Relaxed structures from a DFT study of interstitial H near the interface of Al2SiO5 on GaN(0001)

They can include metastable forms and reference structures, such as a clean host or a free molecule. Learned potentials proposed many of the starting structures, and made any amorphous part.

A periodic cell (Al30Ga75H5N75O76Si15, charge +1), relaxed in r2SCAN:
276
Lattice="11.4785 0 0 -0.4415 11.47 0 0.5053 -0.5656 23.5528" pbc="T T T"
N 3.591 0.928 0.026
N 7.241 8.613 0.037
N 0.996 10.138 0.035
N 0.471 1.666 0.055
N 2.705 3.963 0.077
N 8.08 5.558 0.074
N 10.283 7.849 0.056
N 9.384 10.876 0.074
Ga 8.462 0.727 0.498
Ga 5.387 1.501 0.494
Ga 3.641 7.538 0.547
Ga 7.577 3.742 0.558
Ga 4.51 4.525 0.586
Ga 1.424 5.294 0.63
Ga 9.88 6.01 0.614
Ga 6.702 6.833 0.626
Ga 5.852 9.837 0.566
Ga 2.817 10.56 0.596
Ga 2.246 2.195 0.687
Ga 10.691 3.003 0.652
Ga 0.587 8.333 0.654
Ga 8.94 9.085 0.721
Ga -0.328 11.382 0.717
N 8.477 0.688 2.48
N 5.403 1.448 2.475
N 7.604 3.742 2.52
N 3.623 7.561 2.538
N 5.853 9.881 2.53
N 2.299 2.192 2.612
N 10.696 2.979 2.596
N 4.517 4.499 2.554
N 1.434 5.293 2.581
N 9.833 6.039 2.571
N 6.73 6.811 2.582
N 0.568 8.331 2.588
N 8.954 9.099 2.638
N 2.762 10.617 2.556
N -0.339 11.377 2.635
Ga 6.721 0.187 3.168
Ga 3.651 0.925 3.194
Ga 8.917 2.467 3.176
Ga 5.839 3.229 3.165
Ga 2.757 3.996 3.196
Ga 11.15 4.767 3.217
Ga 8.054 5.528 3.184
Ga 4.954 6.289 3.175
Ga 1.889 7.061 3.234
Ga 10.281 7.816 3.234
Ga 7.164 8.594 3.207
Ga 4.086 9.341 3.179
Ga 1.009 10.113 3.237
Ga 9.357 10.896 3.225
Ga 0.535 1.698 3.251
N 6.729 0.178 5.133
N 8.933 2.46 5.135
N 5.843 3.227 5.126
N 8.058 5.523 5.145
N 4.957 6.288 5.136
N 4.081 9.347 5.145
N 3.64 0.927 5.156
N 0.547 1.69 5.198
N 2.752 3.986 5.157
N 11.153 4.757 5.166
N 1.878 7.059 5.183
N 10.278 7.825 5.184
N 7.167 8.59 5.162
N 0.997 10.115 5.188
N 9.374 10.885 5.174
Ga 11.583 -0.096 5.831
Ga 8.492 0.684 5.792
Ga 5.401 1.45 5.776
Ga 2.321 2.204 5.809
Ga 10.698 2.973 5.786
Ga 7.608 3.735 5.766
Ga 4.52 4.507 5.77
Ga 1.442 5.269 5.798
Ga 9.827 6.034 5.782
Ga 6.719 6.797 5.769
Ga 3.652 7.564 5.796
Ga 0.566 8.337 5.832
Ga 8.934 9.094 5.799
Ga 5.839 9.861 5.789
Ga 2.764 10.614 5.818
N 8.507 0.678 7.746
N 5.391 1.453 7.728
N 10.709 2.97 7.741
N 7.614 3.73 7.726
N 4.514 4.506 7.728
N 9.841 6.033 7.733
N 6.716 6.79 7.725
N 3.655 7.557 7.746
N 5.836 9.858 7.749
N 11.577 -0.106 7.802
N 2.315 2.196 7.783
N 1.448 5.27 7.752
N 0.58 8.348 7.792
N 8.94 9.083 7.759
N 2.756 10.605 7.788
Ga 6.726 0.186 8.34
Ga 8.06 5.531 8.315
Ga 3.648 0.911 8.404
Ga 0.533 1.687 8.393
Ga 8.948 2.465 8.365
Ga 5.833 3.24 8.35
Ga 2.764 3.995 8.387
Ga 11.164 4.752 8.357
Ga 4.956 6.277 8.396
Ga 1.905 7.052 8.398
Ga 10.286 7.819 8.373
Ga 7.163 8.57 8.368
Ga 4.079 9.32 8.428
Ga 9.359 10.857 8.425
Ga 1 10.129 8.477
N 6.72 0.213 10.269
N 8.963 2.477 10.33
N 5.828 3.253 10.304
N 11.182 4.746 10.317
N 8.082 5.545 10.257
N 1.921 7.045 10.343
N 10.324 7.806 10.321
N 7.15 8.55 10.318
N 3.643 0.899 10.381
N 0.514 1.68 10.365
N 2.758 3.991 10.366
N 4.952 6.253 10.362
N 4.079 9.287 10.387
N 9.318 10.841 10.412
N 0.988 10.157 10.506
Ga 7.614 3.777 10.834
Ga 5.406 1.453 10.914
Ga 2.298 2.191 10.883
Ga 9.848 6.03 10.852
Ga 6.72 6.765 10.909
Ga 5.853 9.873 10.897
Ga 8.45 0.701 10.95
Ga 10.71 2.994 10.972
Ga 4.519 4.499 11.017
Ga 1.452 5.287 10.953
Ga 0.603 8.31 10.957
Ga 8.918 9.007 11.016
Ga 11.493 -0.076 11.053
Ga 3.666 7.515 11.13
Ga 2.826 10.578 11.122
H 8.989 8.63 12.497
O 5.986 10.311 12.618
O 7.598 3.809 12.689
O 9.804 5.662 12.712
O 6.763 6.332 12.725
O 8.336 1.07 12.823
O 5.439 1.808 12.779
O 2.247 2.096 12.755
O 1.01 8.156 12.788
O 11.081 0.371 12.91
O 11.111 3.156 12.886
O 4.224 4.209 12.917
O 1.224 5.45 12.869
O 3.626 7.066 12.932
O 3.299 10.415 12.898
Al 7.1 2.243 13.374
Al 0.617 1.772 13.512
Al 11.176 4.831 13.473
Al 8.201 5.403 13.476
Al 3.868 2.183 13.606
Al 2.139 6.719 13.762
Al 9.495 0.189 13.885
O 8.113 10.103 14.025
Si 6.426 10.081 14.11
Si 0.547 8.825 14.2
Al 6.387 7.071 14.29
Si 4.206 4.73 14.443
O 10.484 8.903 14.446
O 1.314 10.216 14.443
Si 2.863 10.775 14.391
O 8.133 7.063 14.6
O 3.455 0.872 14.664
O 5.917 8.645 14.66
O 8.627 4.525 14.94
Al 8.836 8.664 14.856
O 7.019 2.422 15.037
O 5.614 5.494 15.009
O 4.041 3.242 15.131
O 2.975 5.561 15.114
O 1.134 7.545 15.106
O 6.431 -0.273 15.16
O 0.776 1.721 15.188
O 11.154 5.241 15.244
O 9.685 0.78 15.464
H 6.033 5.009 15.823
O 3.524 10.256 15.862
Si 9.729 4.769 16.017
O 8.626 9.262 16.427
Si 6.595 2.447 16.533
Al 11.544 6.76 16.453
Al 1.013 0.793 16.563
Al 5.57 -0.37 16.655
O 5.244 1.54 16.839
Al 3.537 2.415 16.774
O 10.081 3.369 16.812
O 1.766 3.521 16.927
O 9.685 6.126 16.948
O 0.721 10.555 16.869
Al 9.456 1.425 17.003
O 6.44 3.983 17.043
Al 2.753 5.071 16.992
O 2.632 0.972 17.31
O 1.44 6.194 17.429
O 11.122 8.146 17.43
Al 2.621 10.638 17.41
O 7.726 1.7 17.492
Al 11.699 3.24 17.656
O 3.874 6.627 17.677
O 6.691 6.771 17.674
O 6.502 10.168 17.745
O 3.959 3.904 17.765
Si 8.115 9.736 17.83
O 11.282 1.401 17.859
Si 0.348 9.428 17.992
O 9.311 -0.232 18.233
Al 8.418 6.753 18.226
O 1.987 9.07 18.222
O 4.178 10.828 18.224
Si 5.312 6.925 18.503
Al 2.395 7.344 18.458
Al 5.525 4.116 18.576
O 8.386 8.463 18.814
O 11.299 4.125 19.092
Al 10.707 0.186 19.25
O 8.799 5.299 19.239
O 4.97 8.33 19.236
Al 5.421 10.091 19.219
O 11.184 10.219 19.207
Al 7.533 1.749 19.375
O 9.172 2.537 19.381
O 5.382 5.615 19.527
O 6.215 2.863 19.559
Si 9.758 4.086 19.626
O 7.069 0.105 19.966
O 2.067 6.955 20.055
O 10.673 0.918 20.906
O 5.343 10.029 21.078
O 1.737 -0.374 21.288
O 7.671 2.021 21.31
O 1.422 2.569 21.299
O 10.13 3.807 21.252
O 2.333 4.728 21.31
O 9.386 7.309 21.282
O 6.351 7.515 21.336
O 8.037 9.867 21.325
O 4.631 2.635 21.379
O 0.236 8.643 21.44
O 2.929 9.046 21.356
Si 6.252 2.962 21.533
O 6.702 4.501 21.48
Al 5.673 5.894 21.513
O 0.27 6.016 21.462
Si 2.429 6.355 21.5
O 4.057 6.69 21.497
Si 6.749 10.807 21.474
Al 9.44 2.15 21.554
Al 0.466 4.233 21.584
Al 4.606 8.449 21.553
Al 7.932 8.149 21.689
Al 0.832 0.992 21.752
Al 3.061 3.205 21.783
Si 1.518 9.592 21.812
Si 10.871 7.314 21.85
H 4.044 0.355 22.558
H 8.548 5.006 22.607
H 9.896 10.233 22.607
N 7.18 -0.331 23.245
N 9.466 1.939 23.436
N 6.32 2.703 23.411
N 2.319 6.523 23.369
N 11.694 4.169 23.514
N 5.479 5.724 23.528
N 4.631 8.743 23.501

A periodic cell (Al30Ga75H5N75O76Si15, net moment 1 μB), relaxed in r2SCAN:
276
Lattice="11.4785 0 0 -0.4415 11.47 0 0.5053 -0.5656 23.5528" pbc="T T T"
N 3.599 0.925 0.024
N 0.473 1.661 0.048
N 10.291 7.843 0.047
N 7.248 8.601 0.033
N 1.004 10.133 0.025
N 2.715 3.957 0.074
N 8.083 5.551 0.072
N 9.39 10.87 0.064
Ga 8.469 0.722 0.499
Ga 5.392 1.471 0.528
Ga 3.643 7.536 0.546
Ga 10.691 2.997 0.645
Ga 7.612 3.741 0.6
Ga 4.492 4.542 0.639
Ga 1.427 5.29 0.631
Ga 9.888 6.006 0.614
Ga 6.706 6.827 0.632
Ga 5.86 9.829 0.567
Ga 2.823 10.554 0.596
Ga 2.248 2.188 0.69
Ga 0.594 8.328 0.652
Ga 8.947 9.08 0.719
Ga -0.323 11.376 0.714
N 8.481 0.687 2.476
N 5.406 1.443 2.488
N 7.611 3.742 2.539
N 3.625 7.559 2.531
N 5.857 9.878 2.525
N 2.3 2.191 2.611
N 10.696 2.977 2.586
N 4.514 4.503 2.578
N 1.436 5.29 2.576
N 9.835 6.038 2.565
N 6.731 6.808 2.582
N 0.571 8.329 2.581
N 8.957 9.096 2.632
N 2.765 10.616 2.551
N -0.336 11.374 2.628
Ga 6.728 0.182 3.177
Ga 3.649 0.921 3.204
Ga 8.924 2.46 3.189
Ga 5.842 3.226 3.181
Ga 2.751 3.993 3.212
Ga 11.15 4.764 3.218
Ga 8.059 5.532 3.198
Ga 4.956 6.296 3.192
Ga 1.892 7.059 3.235
Ga 10.285 7.815 3.235
Ga 7.167 8.593 3.211
Ga 4.089 9.34 3.182
Ga 1.012 10.111 3.239
Ga 9.361 10.894 3.227
Ga 0.535 1.696 3.251
N 6.731 0.178 5.135
N 8.935 2.46 5.14
N 5.843 3.229 5.132
N 8.059 5.526 5.149
N 4.957 6.291 5.143
N 4.082 9.349 5.143
N 3.639 0.928 5.158
N 0.546 1.691 5.195
N 2.75 3.987 5.163
N 11.153 4.758 5.163
N 1.878 7.06 5.18
N 10.279 7.826 5.18
N 7.168 8.591 5.161
N 0.998 10.117 5.185
N 9.375 10.886 5.172
Ga 11.583 -0.094 5.834
Ga 8.493 0.684 5.798
Ga 5.401 1.45 5.782
Ga 2.318 2.204 5.816
Ga 10.699 2.975 5.793
Ga 7.609 3.736 5.772
Ga 4.519 4.509 5.778
Ga 1.439 5.272 5.803
Ga 9.829 6.036 5.787
Ga 6.72 6.801 5.778
Ga 3.65 7.569 5.802
Ga 0.565 8.339 5.833
Ga 8.936 9.096 5.802
Ga 5.838 9.863 5.793
Ga 2.764 10.615 5.823
N 5.388 1.459 7.731
N 10.706 2.976 7.745
N 7.61 3.735 7.728
N 4.51 4.511 7.731
N 9.84 6.039 7.733
N 6.712 6.797 7.729
N 3.651 7.564 7.748
N 5.832 9.864 7.75
N 11.574 -0.1 7.803
N 8.505 0.683 7.75
N 2.31 2.2 7.785
N 1.442 5.276 7.753
N 0.576 8.354 7.791
N 8.938 9.088 7.759
N 2.754 10.611 7.79
Ga 6.723 0.192 8.343
Ga 8.059 5.536 8.315
Ga 3.645 0.918 8.408
Ga 0.529 1.692 8.397
Ga 8.944 2.471 8.37
Ga 5.83 3.246 8.356
Ga 2.759 4 8.389
Ga 11.159 4.758 8.364
Ga 4.951 6.282 8.398
Ga 1.9 7.059 8.399
Ga 10.284 7.823 8.376
Ga 7.162 8.579 8.369
Ga 4.075 9.327 8.433
Ga 9.357 10.861 8.43
Ga 0.998 10.134 8.479
N 8.079 5.553 10.25
N 6.716 0.221 10.271
N 8.955 2.488 10.336
N 5.824 3.262 10.309
N 11.174 4.753 10.324
N 1.913 7.054 10.341
N 10.32 7.81 10.324
N 7.149 8.564 10.315
N 3.639 0.91 10.384
N 0.506 1.687 10.369
N 2.749 3.998 10.363
N 4.945 6.26 10.36
N 4.075 9.298 10.393
N 9.315 10.848 10.418
N 0.987 10.164 10.507
Ga 7.607 3.793 10.839
Ga 8.446 0.71 10.947
Ga 5.402 1.462 10.917
Ga 2.291 2.2 10.883
Ga 1.446 5.296 10.95
Ga 9.837 6.037 10.861
Ga 6.717 6.777 10.895
Ga 5.85 9.882 10.897
Ga 10.703 3 10.974
Ga 4.509 4.506 11.021
Ga 0.598 8.319 10.957
Ga 8.915 9.011 11.017
Ga 11.492 -0.071 11.053
Ga 3.659 7.522 11.123
Ga 2.821 10.592 11.12
H 8.992 8.626 12.498
O 5.973 10.333 12.618
O 7.587 3.831 12.697
O 9.787 5.672 12.723
O 6.793 6.381 12.694
O 8.333 1.081 12.824
O 5.438 1.816 12.786
O 2.232 2.099 12.756
O 1.004 8.181 12.789
O 11.079 0.376 12.914
O 11.099 3.163 12.897
O 4.181 4.191 12.902
O 1.204 5.471 12.861
O 3.608 7.085 12.922
O 3.291 10.471 12.904
Al 7.097 2.259 13.361
Al 0.608 1.78 13.513
Al 11.164 4.842 13.464
Al 8.178 5.433 13.497
Al 3.861 2.244 13.589
Al 2.136 6.719 13.763
Al 9.494 0.188 13.868
O 8.114 10.106 14.009
Si 6.428 10.084 14.101
Si 0.547 8.845 14.201
Al 6.332 7.053 14.283
Si 4.256 4.79 14.423
Si 2.853 10.825 14.392
O 10.483 8.908 14.462
O 1.311 10.241 14.457
O 8.108 7.059 14.607
O 3.45 0.925 14.681
O 5.922 8.657 14.656
Al 8.822 8.651 14.829
O 5.575 5.569 14.922
O 7.05 2.431 15.033
O 8.623 4.532 14.956
O 4.07 3.276 15.112
O 2.943 5.55 15.082
O 1.136 7.563 15.107
O 6.451 -0.269 15.165
O 0.769 1.721 15.192
O 11.156 5.25 15.241
O 9.696 0.765 15.451
O 3.523 10.286 15.857
Si 9.739 4.772 16.016
H 6.375 4.609 16.293
Al 11.546 6.771 16.439
O 8.619 9.245 16.409
Si 6.628 2.352 16.518
Al 1.025 0.799 16.565
Al 5.129 11.063 16.641
Al 3.546 2.408 16.693
O 5.256 1.518 16.807
O 10.086 3.37 16.818
O 1.761 3.52 16.916
Al 2.746 5.075 16.915
O 0.73 10.564 16.887
Al 9.488 1.391 16.992
O 6.519 3.967 17.032
O 9.696 6.125 16.956
O 2.645 0.984 17.308
O 1.441 6.19 17.41
O 11.129 8.147 17.437
Al 2.626 10.647 17.415
O 7.769 1.678 17.482
Al 11.702 3.243 17.654
O 3.982 3.926 17.664
O 3.88 6.645 17.658
O 6.701 6.724 17.692
O 6.511 10.162 17.739
Si 8.124 9.724 17.812
O 11.282 1.399 17.862
Si 0.36 9.425 18
O 9.337 -0.255 18.211
Al 8.429 6.748 18.224
O 1.998 9.066 18.218
O 4.19 10.817 18.221
Al 2.397 7.332 18.441
Si 5.31 6.92 18.492
Al 5.466 4.12 18.579
O 8.392 8.456 18.803
O 11.297 4.106 19.103
O 8.8 5.293 19.241
O 4.995 8.326 19.231
Al 5.438 10.084 19.215
O 11.195 10.209 19.219
Al 10.711 0.171 19.252
O 6.136 2.773 19.322
Al 7.49 1.757 19.385
O 9.142 2.535 19.437
O 5.346 5.608 19.524
Si 9.755 4.083 19.638
O 7.116 0.092 19.97
O 2.081 6.945 20.04
O 10.67 0.919 20.899
O 5.357 10.022 21.067
O 1.736 -0.378 21.28
O 7.609 2.05 21.316
O 1.443 2.558 21.291
O 10.133 3.815 21.262
O 2.357 4.713 21.298
O 9.401 7.29 21.272
O 6.362 7.49 21.328
O 2.938 9.054 21.338
O 8.047 9.839 21.329
O 4.676 2.612 21.395
O 6.664 4.462 21.446
O 0.249 8.632 21.429
Al 9.416 2.156 21.528
Al 5.661 5.882 21.514
O 0.3 6.011 21.457
Si 2.426 6.345 21.491
O 4.056 6.691 21.494
Al 4.608 8.446 21.548
Si 6.766 10.79 21.473
Al 0.479 4.221 21.581
Al 0.831 0.989 21.748
Si 6.249 2.949 21.736
Al 7.942 8.124 21.69
Al 3.086 3.191 21.783
Si 10.885 7.305 21.845
Si 1.526 9.59 21.804
H 4.064 0.353 22.556
H 8.558 4.994 22.605
H 9.9 10.227 22.598
N 7.187 -0.332 23.236
N 9.46 1.936 23.416
N 2.323 6.516 23.36
N 6.326 2.706 23.502
N 11.701 4.162 23.505
N 5.484 5.713 23.523
N 4.639 8.738 23.491

A periodic cell (Al30Ga75H5N75O76Si15, charge -1), relaxed in r2SCAN:
276
Lattice="11.4785 0 0 -0.4415 11.47 0 0.5053 -0.5656 23.5528" pbc="T T T"
N 3.606 0.922 0.026
N 0.49 1.659 0.048
N 7.256 8.616 0.048
N 1.012 10.134 0.032
N 2.717 3.961 0.079
N 8.099 5.553 0.075
N 10.299 7.846 0.06
N 9.399 10.874 0.072
Ga 8.474 0.726 0.498
Ga 5.401 1.492 0.506
Ga 7.596 3.732 0.547
Ga 3.662 7.536 0.531
Ga 10.709 2.998 0.646
Ga 4.53 4.508 0.577
Ga 1.44 5.291 0.627
Ga 9.898 6.004 0.605
Ga 6.718 6.83 0.618
Ga 0.601 8.332 0.648
Ga 5.861 9.837 0.56
Ga 2.838 10.549 0.579
Ga 2.262 2.191 0.68
Ga 8.956 9.083 0.719
Ga -0.312 11.379 0.709
N 8.482 0.689 2.479
N 5.405 1.446 2.483
N 7.611 3.741 2.514
N 4.522 4.497 2.548
N 3.628 7.561 2.528
N 5.857 9.882 2.528
N 2.769 10.619 2.545
N 2.304 2.192 2.606
N 10.704 2.978 2.591
N 1.441 5.294 2.578
N 9.839 6.038 2.564
N 6.736 6.811 2.576
N 0.575 8.332 2.582
N 8.96 9.102 2.635
N -0.334 11.379 2.627
Ga 6.725 0.189 3.168
Ga 3.653 0.925 3.194
Ga 0.542 1.7 3.248
Ga 8.922 2.469 3.172
Ga 5.845 3.23 3.162
Ga 2.763 3.996 3.192
Ga 11.156 4.767 3.209
Ga 8.057 5.526 3.178
Ga 4.958 6.288 3.165
Ga 1.896 7.061 3.228
Ga 10.286 7.816 3.223
Ga 7.167 8.595 3.199
Ga 4.089 9.34 3.171
Ga 1.015 10.116 3.228
Ga 9.362 10.9 3.22
N 6.723 0.19 5.127
N 8.927 2.468 5.126
N 5.836 3.233 5.118
N 2.748 3.99 5.148
N 8.05 5.526 5.135
N 4.951 6.29 5.122
N 7.161 8.596 5.149
N 4.074 9.353 5.134
N 3.634 0.935 5.151
N 0.544 1.699 5.191
N 11.149 4.76 5.153
N 1.873 7.063 5.173
N 10.272 7.832 5.166
N 0.991 10.125 5.173
N 9.369 10.896 5.163
Ga 11.577 -0.086 5.826
Ga 8.485 0.695 5.791
Ga 5.393 1.462 5.782
Ga 2.316 2.214 5.817
Ga 10.689 2.979 5.785
Ga 7.597 3.738 5.767
Ga 4.513 4.512 5.772
Ga 1.437 5.27 5.795
Ga 9.821 6.039 5.766
Ga 6.709 6.802 5.765
Ga 3.649 7.567 5.79
Ga 0.558 8.345 5.817
Ga 8.929 9.104 5.785
Ga 5.833 9.872 5.777
Ga 2.758 10.623 5.813
N 8.491 0.695 7.736
N 5.373 1.473 7.727
N 10.687 2.98 7.73
N 7.587 3.733 7.717
N 4.496 4.514 7.718
N 1.433 5.272 7.739
N 9.826 6.042 7.702
N 6.694 6.801 7.713
N 3.644 7.563 7.731
N 8.927 9.102 7.733
N 5.823 9.881 7.723
N 11.561 -0.089 7.786
N 2.301 2.212 7.784
N 0.558 8.365 7.764
N 2.741 10.622 7.772
Ga 6.709 0.207 8.341
Ga 8.046 5.534 8.296
Ga 7.149 8.591 8.344
Ga 3.633 0.926 8.418
Ga 0.516 1.704 8.395
Ga 8.926 2.48 8.378
Ga 5.806 3.259 8.388
Ga 2.757 4.012 8.417
Ga 11.142 4.763 8.351
Ga 4.933 6.272 8.414
Ga 1.881 7.064 8.372
Ga 10.264 7.826 8.353
Ga 4.067 9.334 8.405
Ga 9.341 10.876 8.421
Ga 0.983 10.144 8.465
N 8.062 5.547 10.211
N 6.697 0.24 10.258
N 8.93 2.5 10.336
N 5.784 3.282 10.332
N 11.143 4.76 10.293
N 1.875 7.067 10.291
N 10.282 7.815 10.284
N 7.134 8.587 10.274
N 4.066 9.313 10.342
N 3.622 0.916 10.385
N 0.487 1.701 10.352
N 2.74 4.016 10.383
N 4.92 6.246 10.37
N 9.293 10.872 10.394
N 0.963 10.178 10.471
Ga 6.705 6.79 10.843
Ga 2.273 2.215 10.898
Ga 7.573 3.805 10.856
Ga 1.412 5.311 10.935
Ga 9.807 6.044 10.857
Ga 0.558 8.327 10.923
Ga 5.832 9.894 10.882
Ga 11.471 -0.056 11.045
Ga 8.419 0.726 10.97
Ga 5.388 1.475 10.95
Ga 10.683 3.014 10.979
Ga 8.895 9.029 10.996
Ga 3.623 7.543 11.074
Ga 2.805 10.585 11.109
Ga 4.478 4.514 11.196
H 9.033 8.713 12.479
O 6.924 6.511 12.615
O 6.015 10.374 12.586
O 2.193 2.092 12.745
O 7.537 3.852 12.702
O 9.756 5.675 12.698
O 0.882 8.193 12.726
O 8.323 1.107 12.84
O 5.44 1.803 12.798
O 1.116 5.49 12.797
O 3.523 7.149 12.834
O 11.057 0.379 12.894
O 11.072 3.161 12.885
O 3.296 10.308 12.856
O 4.137 4.119 13.048
Al 7.071 2.284 13.422
Al 0.593 1.78 13.513
Al 11.112 4.843 13.478
Al 8.15 5.444 13.517
Al 3.839 2.273 13.624
Al 2.137 6.646 13.732
Al 9.479 0.189 13.882
O 8.114 10.1 14.021
Si 6.428 10.099 14.083
Al 6.339 7.085 14.207
Si 0.512 8.825 14.163
Si 2.86 10.744 14.334
O 1.302 10.209 14.407
O 3.45 0.83 14.546
O 10.461 8.918 14.481
O 5.632 5.589 14.636
O 8.103 7.054 14.633
O 5.904 8.673 14.6
Si 4.263 4.753 14.736
O 8.747 4.474 14.87
Al 8.813 8.645 14.87
O 2.802 5.525 14.964
O 1.128 7.553 15.05
O 7.046 2.431 15.096
O 6.451 -0.27 15.155
O 0.745 1.707 15.189
O 4.016 3.135 15.212
O 11.182 5.247 15.263
O 9.692 0.761 15.463
O 3.527 10.238 15.819
Si 9.75 4.758 16.027
H 4.427 4.974 16.317
Al 0.161 6.727 16.409
O 8.638 9.259 16.441
Al 1.032 0.757 16.537
Al 5.577 -0.393 16.637
Si 6.604 2.433 16.593
O 10.115 3.356 16.835
O 0.712 10.51 16.844
O 5.279 1.47 16.887
Al 3.564 2.391 16.877
O 1.818 3.497 16.925
Al 2.894 5.033 16.949
Al 9.487 1.431 16.989
O 9.662 6.09 16.966
O 2.646 0.907 17.284
O 6.473 3.874 17.256
O 1.515 6.149 17.407
O 11.163 8.075 17.431
Al 2.631 10.582 17.367
O 7.77 1.647 17.518
Al 0.278 3.232 17.654
O 3.906 6.667 17.812
O 6.718 6.796 17.788
O 6.52 10.126 17.761
O 11.309 1.376 17.858
Si 8.137 9.714 17.851
Si 0.36 9.383 17.971
O 3.885 3.69 18.104
Al 8.445 6.733 18.248
O 1.996 9.032 18.21
O 4.182 10.747 18.204
O 9.334 -0.26 18.262
Al 2.382 7.299 18.479
Si 5.344 6.907 18.599
Al 5.496 4.027 18.687
O 8.45 8.455 18.84
O 11.337 4.078 19.12
Al 10.748 0.154 19.233
Al 5.442 10.087 19.229
O 11.214 10.177 19.197
O 8.854 5.301 19.297
Al 7.572 1.704 19.368
O 9.186 2.524 19.444
O 5.023 8.317 19.386
Si 9.793 4.072 19.65
O 5.418 5.571 19.606
O 6.266 2.807 19.695
O 7.071 0.075 19.947
O 2.049 6.96 20.095
O 10.71 0.887 20.899
O 5.346 10.061 21.117
O 1.767 -0.386 21.287
O 1.444 2.561 21.303
O 10.157 3.779 21.279
O 2.338 4.729 21.328
O 9.394 7.332 21.298
O 8.043 9.885 21.346
O 7.702 1.911 21.369
O 4.645 2.621 21.428
O 6.389 7.484 21.373
O 0.252 8.634 21.45
O 2.951 9.027 21.364
Al 9.468 2.118 21.536
Si 6.287 2.914 21.519
O 6.756 4.458 21.537
Al 5.716 5.855 21.518
O 0.224 5.988 21.459
Si 2.474 6.352 21.512
O 4.092 6.669 21.509
Al 4.646 8.433 21.487
Si 6.757 10.834 21.485
Al 0.479 4.225 21.577
Al 0.859 0.982 21.742
Al 7.946 8.166 21.696
Al 3.076 3.204 21.777
Si 1.54 9.578 21.806
Si 10.879 7.306 21.85
H 4.071 0.359 22.558
H 8.558 4.996 22.607
H 9.907 10.234 22.606
N 7.194 -0.339 23.27
N 9.493 1.93 23.436
N 6.342 2.681 23.427
N 2.332 6.521 23.368
N 11.714 4.163 23.518
N 5.497 5.709 23.534
N 4.65 8.734 23.486
